Task: estimate the DFT-r2SCAN result for the (103) facet of tetragonal barium gold zinc germanide BaAuZn2Ge (I4mm).
Answer: surface energy per unit area 0.69 J m-2

Task: estimate the DFT-r2SCAN result for the (110) facet of monoclinic lithium lanthanum oxide LiLaO2 (P21/c).
Answer: surface energy per unit area 0.83 J m-2

Task: estimate the DFT-r2SCAN result for the (2-10) facet of triclinic Zn8Ge4Si4BiP15 (P1).
Answer: surface energy per unit area 0.85 J m-2

Q: What does DFT-r2SCAN give for the (0001) surface of Cr2ZrO8 (P-3m1) (no spin)?
A: The surface energy per unit area is 0.08 J m-2.